According to r²SCAN, oxygen vacancy near the a-ZrO2/a-SiO2 interface (z = 0.3 Å into amorphous ZrO2, with z = 0 at interface 1) (remark: one site in one model; a metastable level in HSE06; the same calculation in HSE06 missed its lab check) has a trap energy ET − EV for the +1/0 transition, with respect to the a-ZrO2 valence band of 1.79 eV.
At the TASK level, oxygen vacancy near the a-ZrO2/a-Al2O3 interface (z = 0.1 Å into amorphous Al2O3, with z = 0 at interface 1) (remark: one site in one model; one charge is only metastable; the defect moves or rebonds away from this site; the same calculation in HSE06 missed its lab check) shows a trap energy ET − EV for the +1/-1 transition, with respect to the a-ZrO2 valence band of 4.73 eV.